{"compound": "wurtzite AlN", "space_group": "P63mc", "system": "Mg on Al's site next to S on N's site, charge +1, spin 1/2, about Cs symmetry, nucleus: Al with 4 N at 1.86 to 1.96 Å, 1.96 Å from the atom with the most spin", "method": "HSE06", "remark": "the isotropic part lacks core polarization", "isotropic hyperfine parameter a for ²⁷Al [MHz]": -26.0, "b(²⁷Al) = (A∥ − A_iso)/2 [MHz]": 2.60}
{"compound": "Al4AsSb3", "space_group": "No. 215", "system": "Zr_Al defect, chemically ordered alloy", "method": "r²SCAN+rVV10 with HSE06 band edges + a polaron self-interaction correction", "remark": "this method missed its lab check on levels", "zero-phonon line (ZPL) for hole capture at q = 0 [eV]": 0.97, "Franck–Condon shift for hole capture at charge 0 [eV]": 0.08, "free-to-bound emission linewidth at 300 K (hole capture in charge state 0) [eV]": 0.15}
{"compound": "cleavage of the Si-O bond in Si(CH2CH2CF3)(OH)2-OSiH3 by aqueous OH⁻, a cluster model for low-k dielectrics and silane monolayers", "system": "3 extra explicit H2O, [etchant] = 1 M, associative pathway", "method": "ωB97M-V/C-PCM//B3LYP-D4", "remark": "this method missed its lab check", "G(reactant complex) − G(separated reactants) at 25 °C [kJ mol⁻¹]": -9.4, "relative Gibbs energy of TS1 (Si-O formation, 25 °C, separated reactants taken as zero) [kJ mol⁻¹]": 39.8, "Gibbs free energy of the intermediate (adduct) relative to the separated reactants at 25 °C [kJ mol⁻¹]": 19.0, "ΔG_TS2 relative to the free reactants (Si-O breaking, T = 25 °C) [kJ mol⁻¹]": 34.1, "relative Gibbs energy of the post-reaction complex (25 °C, separated reactants as zero) [kJ mol⁻¹]": -16.7}
{"compound": "[Mg(C2H5O7P2)(H2O)4]− in water", "system": "octahedral, singlet, ligand bound by 2 phosphoryl O, protonated at alcohol O and phosphoryl O; ligand, in any protonation state: 1-hydroxyethane-1,1-diphosphonate", "method": "B3LYP-D4/C-PCM with no outer waters", "minimum Mg–O_phosphoryl distance [Å]": 2.028, "longest Mg–O_phosphoryl bond length [Å]": 2.068, "shortest Mg–O(water) distance [Å]": 2.105, "Mg–H2O bond length (max) [Å]": 2.125}
{"compound": "zinc blende CdTe", "space_group": "No. 216", "system": "V_Te defect, most stable configuration of each charge state", "method": "HSE06", "remark": "not checked against measurements", "thermodynamic transition level ε(+2/0) relative to the valence band maximum at a hydrostatic volumetric strain of -1.5% [eV]": 1.038, "thermodynamic transition level ε(+2/0) relative to the valence band maximum at a hydrostatic volumetric strain of +1.5% [eV]": 1.256, "thermodynamic transition level +2/0 above the valence band edge for -2% biaxial strain on (001), in the most stable defect orientation [eV]": 0.962, "thermodynamic transition level +2/0 above the valence band edge for +2% biaxial strain on (001), in the most stable defect orientation [eV]": 1.147, "(+2/0) charge transition level above the VBM at -1% strain under uniaxial stress along [110], most favorable defect orientation [eV]": 1.064, "(+2/0) charge transition level above the VBM at +1% strain under uniaxial stress along [110], most favorable defect orientation [eV]": 1.145}
{"compound": "amorphous In-Ga-Zn oxide (In:Ga:Zn = 1:4:1)", "system": "metal with a share of the trapped electrons at interstitial H (charge -1; with two electrons trapped on metals)", "method": "LAK ΔSCF on r²SCAN geometries", "remark": "not checked against measurements; a learned potential made the glass; some sites may ionize in a larger cell; some sites aren't minima in HSE06; most sites include a lasting rearrangement of the glass; most sites are probably less stable than at charge +1", "site-to-site variation (1σ) in the In 3d core-level shift across the 33 sites where the atom in question is In [eV]": 0.27}
{"compound": "bare Ni(111) facet", "system": "reaction CoCp(CO)2 → Co(C5H5)(CO)* + CO* (dissociative adsorption), 0.83 nm² surface cell", "method": "r²SCAN+rVV10", "transition-state Bader charge of the reacting Co atom [e]": 0.63, "transition-state Bader charge of the reacting C atom [e]": 0.55}
{"compound": "HfCl3 + GeH3Cl abstraction channel of the gas-phase HfCl4 + GeH3 reaction", "method": "CCSD(T)//ωB97X-D3(BJ)", "remark": "the same calculation in ωB97M-V missed its lab check on transition metals' reaction enthalpies; strong spin-orbit coupling is left out", "enthalpy change of the reaction at 298 K [kJ mol⁻¹]": 93.9}
{"compound": "initially bare Al(110), then modified (added O: 1.1 per nm²)", "system": "recoil ejection of Al from the surface, kick along the outward normal to the Al atom, which has 6 Al-Al and 1 Al-O bonds to the surface and lies 0.43 Å below the highest atom, 0.90 nm² cell at 0 K, one trajectory after a recoil of 5.551 eV", "method": "r²SCAN molecular dynamics", "restoring force on Al at 73.67 fs [eV/Å]": 1.03, "restoring force on Al at 91.44 fs [eV/Å]": 0.50, "restoring force on Al at 112.44 fs [eV/Å]": 0.31}
{"compound": "bimolecular gas-phase exchange MoO2Br2 + Ga(CH3)3 → MoO2(CH3)Br + Ga(CH3)2Br", "method": "ωB97X-D3(BJ)", "Mo–Br interatomic distance for the bond that reacts in the first reactant [Å]": 2.38, "Mo–Br Mayer bond order in the first reactant (reacting bond)": 1.03, "Hirshfeld charge of Mo in the first reactant [e]": 0.83, "internuclear distance of the reacting Ga–C bond in the second reactant [Å]": 1.97, "Mayer bond index for the Ga-C bond that reacts in the second reactant": 1.03, "Hirshfeld (stockholder) charge of gallium in the second reactant [e]": 0.52}
{"compound": "a shorted capacitor of tetragonal (P4mm) BaTiO3 (001) between Pt(001) electrodes", "system": "17 cation planes thick, ending in TiO2, fcc Pt strained to fit the film, abrupt single-domain model, with Hf in place of all the outermost cations at its top interface, polarized toward the top interface", "method": "r²SCAN+rVV10", "remark": "not checked against measurements", "Pz(film center)/Pz(bulk) [%]": 104}
{"compound": "bare a-Al2O3 surface", "system": "O atom (in C2H3O2; bonded to C, and to Al of the surface) of reacted acetic acid (split into C2H3O2 (on Al) and H (on O)), adsorbed at a surface density of 0.90 × 10¹⁴ per cm²", "method": "PBEsol ΔSCF on r²SCAN+rVV10 geometries", "remark": "one small patch, and a learned potential made the glass; other products may be lower", "EB(O 1s) (adsorbate-free surface E_vac = 0, calibrated to one experimental line) [eV]": 538.07, "O 1s binding energy shift relative to the substrate peak [eV]": 1.18}
{"compound": "bare Ir(111)", "system": "ordered monolayer of the phosphonic acid C6H6F9O3P (R-PO(OH)2 → RPO3H* + ½ H2, R = 1H,1H,2H,2H-perfluorohexyl), 3.14 molecules per nm², 2 per cell", "method": "BEEF-vdW on rev-vdW-DF2 geometries", "remark": "not checked against measurements; a thicker slab probably binds a little more strongly", "average reaction energy per adsorbate (uncoated surface and gas as reference, negative = favourable) [eV]": -1.22}
{"compound": "ordered inverse spinel O4SnZn2", "space_group": "No. 91", "system": "Zr_Zn defect, lattice site of multiplicity 4 and Wyckoff letter a, bonded to 6 O, bond lengths averaging 2.13 Å", "method": "r2SCAN", "nearest-neighbor Zr-O distance (charge state +2) [Å]": 2.02, "magnitude of the Zr displacement from its lattice site for defect charge +2 [Å]": 0.10}
{"compound": "polar orthorhombic (Pca21) Hf0.5Zr0.5O2 with Be on 3.12% of the cation sites and compensating vacancies on 1.56% of the O sites", "system": "(001) film at 0% biaxial strain, one quasi-random Zr16Hf15BeO63 cell, uniform polarization reversal through the tetragonal structure", "method": "r2SCAN", "remark": "not checked against measurements; the tetragonal structure is distorted", "energy barrier for polarization reversal [meV per formula unit]": 40.9, "energy of the switched state relative to the initial state, with the dopant sites unchanged [meV per formula unit]": 18.0, "switched charge density along c divided by two (Ps) [μC/cm²]": 43.8}
{"compound": "ZnF2(110) with a single extra ZnF2 formula unit", "system": "reaction Zn* + 2 F* + HCOOH(g) → ZnF(HCOO)(g) + HF(g) at the added Zn atom (originally bonded to 5 F), 1.65 nm² surface cell", "method": "HSE06-D3(BJ)//r²SCAN+rVV10", "remark": "r2SCAN+rVV10 missed its lab check on which materials etch", "overall energy of reaction per atom etched [eV]": 1.98}
{"compound": "beta-Ga2O3", "space_group": "C2/m", "system": "Li on Ga's site next to interstitial H, charge +1, spin 1, on the Ga site with 4 O at a mean 1.84 Å, about Cs symmetry, nucleus: Li with 4 O at 1.84 to 1.96 Å and 1 H at 2.11 Å, part of the defect, 1.88 Å from the atom with the most spin", "method": "DD-PBE0 on HSE06 geometries", "a_iso(⁷Li) [MHz]": -3.65, "anisotropic ⁷Li hyperfine constant b (A∥ = a + 2b) [MHz]": 1.56, "nuclear quadrupole coupling constant of lithium-7 [MHz]": 0.18, "∫(ρ↑ − ρ↓) dV over the atom's Voronoi cell [electrons]": -0.006}
{"compound": "reaction NiCp(NO)* → Ni(NO)* + (Cp)* on Si-terminated NiSi2(111) precovered with 7.8 Cl per nm²", "system": "surface cell area 1.15 nm²", "method": "harmonic transition-state theory on rev-vdW-DF2", "remark": "this method missed its lab check on clean surfaces' barriers; the surface itself rearranges; the layer rearranges into a higher form than its reference, and a lower one may exist; any barrier to entering the layer is left out; only an estimate, as no saddle converged; may be too fast, as any rise to the separated fragments isn't counted", "log10 of the reactive uptake coefficient at 300 °C, excluding site blocking by the layer": -12.7}
{"compound": "Sr and Sn co-doped wurtzite GaN (4.17% and 4.17% of cation sites, respectively)", "system": "unstressed, one Ga44Sr2Sn2N48 SQS, uniform polarity inversion across the flat-layer hexagonal state", "method": "r²SCAN+rVV10", "volume per cation at the transition state [Å3]": 23.09, "axial ratio c/a of the saddle-point configuration": 1.412, "calculated VBM–CBM gap (at the transition state) [eV]": 1.56}
{"compound": "a-Al2O3/a-InGaZn4O7 stack", "system": "O atom (bonded to 1 Al at 1.91 Å, 1 Zn at 2.05 Å and 2 In at 2.17 to 2.28 Å; 2.5 Å from the defect's centre; 0.5 Å into the amorphous InGaZn4O7 from the interface) at interstitial O (charge -2; 0.6 Å into the amorphous Al2O3 from the interface) in a stack", "method": "PBEsol ΔSCF on HSE06 geometries", "remark": "atoms' shifts narrowly missed their lab check; one small model of the interface; includes a wider rearrangement of the stack", "ΔBE(O 1s) vs. the interior mean of defect-free amorphous InGaZn4O7 [eV]": -0.39, "initial-state contribution to the O 1s core-level shift relative to the mean line position inside defect-free amorphous InGaZn4O7 [eV]": -0.59, "O 1s binding energy shift arising from final-state effects, relative to the average line inside the amorphous InGaZn4O7 in the absence of the defect [eV]": 0.20}
{"compound": "clean (110)-oriented tungsten surface", "system": "one impact of a neutral 50 eV Ar atom, θi = 75° from the normal, impact parameters b1 = 1.83 Å and b2 = 1.43 Å (both top-layer W), Ts = 0 K, depth = 0 at the topmost host atom, negative above", "method": "r²SCAN molecular dynamics", "remark": "one trajectory, not a mean", "projectile depth d(t = 0.8 fs) [Å]": -4.25, "projectile depth d(t = 5 fs) [Å]": -4.08, "projectile depth d(t = 9.2 fs) [Å]": -3.91, "projectile depth d(t = 13.4 fs) [Å]": -3.74, "projectile depth d(t = 17.6 fs) [Å]": -3.57, "projectile depth d(t = 21.8 fs) [Å]": -3.40}
{"compound": "reaction Sc(MeCp)* + H* → Sc* + MeCpH* on Sc/Si-terminated ScSi(010) (axes c < a < b)", "system": "MeCpH: 1-methylcyclopentadiene", "method": "rev-vdW-DF2", "remark": "this method missed its lab check; the saddle is only one stage's, and another may be higher; a lower path, on which other bonds change too, may exist; DFT didn't follow the whole path", "activation energy Ea (reference: reactants adsorbed separately) [eV]": 2.48}
{"compound": "reaction Ru(PhEt)(chd)* → Ru(cyclo[C(CH2CH2)CHCHCHCHCH])(chd)* + H* on Ru(10-15) precovered with 5.9 NH per nm²", "system": "1.69 nm² cell, PhEt: ethylbenzene, chd: 1,3-cyclohexadiene", "method": "harmonic transition-state theory on RPBE//rev-vdW-DF2", "remark": "a bond is so stretched that an adsorbate may be little more than its pieces; the layer rearranges into a higher form than its reference, and a lower one may exist; an adsorbate's ring lies on the surface, and has nearly left its metal; it may split as it lands; the search may have missed a lower arrangement of the layer; may be too fast, as any rise to the separated fragments isn't counted; the reactant is unbound in this method, so this means little", "log10 of the forward rate constant in s⁻¹ at 200 °C": 1.3, "log10 of the forward rate constant in s⁻¹ at 300 °C": 3.2, "log10 of the forward rate constant in s⁻¹ at 400 °C": 4.6}
{"compound": "self-trapped holes (a peroxide at charge +2) in amorphous In-Ga-Zn oxide (In:Ga:Zn = 2:3:1)", "system": "on atoms within a few Å of an O site at the top of the valence band, originally bonded to Ga at 1.86 Å, Zn at 1.88 Å, In at 2.06 Å", "method": "HISS", "remark": "a learned potential made the glass; not checked against measurements, and a related check on crystals missed; a single hole may be bound too weakly; one site in one model; a lower form of another sort isn't counted", "(+/2+) thermodynamic transition level below the conduction band edge [eV]": 1.66, "(+/2+) thermodynamic transition level above the valence band edge [eV]": 1.90}
{"compound": "one strontium atom on free-standing monolayer 1H-WS2 with a vacancy of one tungsten and all its six sulfur neighbours", "method": "RPBE on r²SCAN+rVV10 geometries", "remark": "not checked against measurements; the empty opening is metastable; leaving the opening costs more", "barrier to cross the sheet from its landing position [eV]": 0.94}
{"compound": "SiH3CH3 adsorbed on Si-terminated MnP-type RhSi(011) (axes b < a < c) precovered with 4.4 PF3 per nm²", "system": "1.58 nm² cell", "method": "r²SCAN+rVV10//rev-vdW-DF2", "remark": "the same calculation in rev-vdW-DF2 missed its lab check on clean surfaces; it binds differently on the clean surface", "change in adsorbate binding energy from the clean surface (positive = weakened, negative = strengthened) [eV]": 0.26}
{"compound": "a free-standing (001) film of 2 cation layers cut from tetragonal (P42/nmc) HfO2", "system": "indexed on a 3.6 × 3.6 × 5.2 Å cell, with 2 H2O taken up on each face per 25 Å² cell", "method": "LDA on r²SCAN+rVV10 geometries", "remark": "the same calculation in r2SCAN+rVV10 missed its lab check; it may have no barrier to the lower form; only metastable", "surface energy per unit area (mean of both faces, relative to the crystal and free H2O at 0 K) [J/m2]": -0.49}
{"compound": "amorphous gallium zinc oxide with an atomic Ga:Zn ratio of 1:5", "system": "10 O atoms (those within 4 Å of the defect) at an O vacancy holding one H (charge +1; as H on metal; the missing O was bonded to 2 Ga and 1 Zn; nearest metals Ga at 1.7 Å, Zn at 2.0 Å, Ga at 2.9 Å, Zn at 3.1 Å and Ga at 3.4 Å)", "method": "r2SCAN", "remark": "not checked against measurements; a learned potential made the glass; without the cell's charged background, about 0.2 eV higher per unit of positive charge", "average O 1s XPS binding-energy shift (initial-state approximation, referenced to the same atoms without the defect) [eV]": 0.22}
{"compound": "amorphous GeSe2", "system": "reaction Ge-Se + HCl → Ge-Cl + H-Se of one molecule with one Ge-Se bond, at one 2.38 Å bond picked as typical, with the attacked Ge bonded to 4 Se, and the leaving Se to 2 Ge at an angle of 80° to the bond, at the transition state", "method": "r²SCAN+rVV10", "remark": "a learned potential made the glass; the highest of 2 saddles", "Bader charge on the attacked Ge atom [e]": 1.09, "atoms-in-molecules (AIM) net charge of the leaving selenium [e]": -0.24, "QTAIM charge of the molecule's Cl atom [e]": -0.62, "Bader charge on the transferred H atom [e]": 0.12}
{"compound": "rock salt CTa", "space_group": "No. 225", "system": "nearest-neighbor B_C–V_C pair, in the most stable geometry along its diffusion pathway", "method": "r2SCAN", "remark": "a rival form or path lies close; not checked against measurements", "minimum principal component of the elastic dipole tensor (positive = expansive) [eV]": 0.4, "second-largest principal component of the elastic dipole tensor (positive if the defect expands the lattice) [eV]": 0.5, "highest principal component of the elastic dipole tensor, P_max (positive for expansion of the host) [eV]": 0.5}
{"compound": "N(CH3)3 adsorbed on the Al/Cu-terminated (001) surface of η2-CuAl, indexed with b < c < a", "method": "detailed balance with unit sticking on rev-vdW-DF2", "remark": "this method missed its lab check on binding energies", "log10(k_des/s⁻¹) at 200 °C": 4.7, "log10(k_des/s⁻¹) at 300 °C": 6.7, "log10(k_des/s⁻¹) at 400 °C": 8.2}
{"compound": "polar orthorhombic (Pca21) ZrO2 with Al on 6.25% of the cation sites and Ta on 6.25% of the cation sites", "system": "(001)-oriented film at 0% epitaxial strain, biaxial, one Zr28Al2Ta2O64 special quasirandom structure, uniform switching through the t-phase", "method": "PBEsol", "remark": "the same calculation in r2SCAN+rVV10 missed its lab check; real films switch at far lower fields", "intrinsic Ec from the steepest slope of the path (forward) [MV/cm]": 7.5, "backward intrinsic coercive field (maximum-slope estimate from the switching path) [MV/cm]": 8.1}